Task: estimate the transition-state theory on PBEsol with r2SCAN+rVV10's prefactor result for a single In adatom at a close-packed step of Pt(100) (remark: the same calculation in r2SCAN+rVV10 missed its lab check on barriers).
Answer: hopping rate per path for step descent at 25 °C 3.5 s⁻¹, hopping rate per path for step descent at 100 °C 910 s⁻¹, hopping rate per path for step descent at 250 °C 510000 s⁻¹ and hopping rate per path for step descent at 400 °C 1.7e+07 s⁻¹